First-principles data

r²SCAN+rVV10//rev-vdW-DF2 gives Ni(CO)2 adsorbed on Ni(111) (remark: the same calculation in rev-vdW-DF2 missed its lab check) a formation energy relative to Ni(s), CH4(g), H2O(g) and H2(g) of 3.13 eV.

HSE06 predicts that F_i in a-In-Ga-Zn-O (In:Ga:Zn = 1:4:1) (average over sites, Fermi energy at the conduction band bottom, with respect to ½F2) (remark: a learned potential made the glass; not checked against measurements) has a charged-state formation energy (q = -1) of -3.40 eV.

rev-vdW-DF2 predicts that BHF/W(110) (remark: this method missed its lab check) has a formation energy relative to BH3(g), HF(g) and H2(g) of -3.27 eV.

HISS predicts that interstitial H near the interface of Al2O3 on GaN(0001) (4.6 Å into the amorphous Al2O3 from interface 2, the N face, (000-1), of GaN against Al2O3, bonded to 1 O at charge +1, bonded to 1 Al at charge -1, Fermi level at the VBM of GaN, against H2 molecules) (remark: one site in one model; not checked against measurements) has a ΔHf (q = 0) of 2.50 eV and a ΔHf (q = -1) of 4.04 eV.